Computed values

the gas-phase ligand exchange Ti(N(CH3)2)4 + BCl3 → Ti(N(CH3)2)3Cl + BCl2N(CH3)2
functional: ωB97X-D3(BJ)
activation entropy at 298 K and 1 bar relative to the separated reactants on the singlet surface: -215.6 J/(mol K)
zero-point energy correction to the activation enthalpy from separated reactants (singlet pathway): 14.6 kJ mol⁻¹

gas-phase oxidative addition of H2O to RuCl2(CO)2 to form RuH(OH)Cl2(CO)2
functional: ωB97X-D3(BJ)
activation entropy at 298 K and 1 bar relative to the separated reactants on the singlet surface: -151.8 J/(mol K)
zero-point energy correction to the activation enthalpy from separated reactants (singlet pathway): -0.9 kJ mol⁻¹

Al(C<sub>2</sub>H<sub>5</sub>)I<sub>2</sub> + HI → AlI<sub>3</sub> + C<sub>2</sub>H<sub>6</sub> (gas-phase protonolysis)
functional: ωB97X-D3(BJ)
activation entropy at 298 K and 1 bar relative to the separated reactants on the singlet surface: -154.0 J/(mol K)
zero-point energy correction to the activation enthalpy from separated reactants (singlet pathway): 0.8 kJ mol⁻¹

gas-phase abstraction Cu(P(CH3)3)Cp + OH → Cu(P(CH2)(CH3)2)Cp + H2O
functional: ωB97X-D3(BJ)
entropy of the doublet transition state relative to the separated reactants at 298 K and 1 bar: -131.2 J/(mol K)
vibrational zero-point component of Δ‡H on the doublet PES referenced to the separated reactants: 1.8 kJ mol⁻¹

Hf(CH<sub>3</sub>O)<sub>4</sub> + N<sub>2</sub>H<sub>4</sub> → Hf(NH<sub>2</sub>NH)(CH<sub>3</sub>O)<sub>3</sub> + CH<sub>3</sub>OH (gas-phase protonolysis)
functional: ωB97X-D3(BJ)
activation entropy at 298 K and 1 bar relative to the separated reactants on the singlet surface: -171.8 J/(mol K)
zero-point energy correction to the activation enthalpy from separated reactants (singlet pathway): -4.0 kJ mol⁻¹

GaH<sub>2</sub>(C<sub>2</sub>H<sub>5</sub>) + H<sub>2</sub> → GaH<sub>3</sub> + C<sub>2</sub>H<sub>6</sub> (gas-phase protonolysis)
functional: ωB97X-D3(BJ)
activation entropy at 298 K and 1 bar relative to the separated reactants on the singlet surface: -119.4 J/(mol K)
zero-point energy correction to the activation enthalpy from separated reactants (singlet pathway): 13.5 kJ mol⁻¹

oxidative addition reaction Pt(CH<sub>3</sub>)<sub>2</sub> + H<sub>2</sub>S → PtH(CH<sub>3</sub>)<sub>2</sub>(SH) in the gas phase
functional: ωB97X-D3(BJ)
activation entropy at 298 K and 1 bar relative to the separated reactants on the singlet surface: -145.6 J/(mol K)
zero-point energy correction to the activation enthalpy from separated reactants (singlet pathway): 4.5 kJ mol⁻¹

gas-phase ligand exchange Ni(CH2CHCH2)Cp + In(CH3)3 → Ni(CH3)Cp + In(CH2CHCH2)(CH3)2
functional: ωB97X-D3(BJ)
activation entropy at 298 K and 1 bar relative to the separated reactants on the singlet surface: -196.6 J/(mol K)
zero-point energy correction to the activation enthalpy from separated reactants (singlet pathway): 4.6 kJ mol⁻¹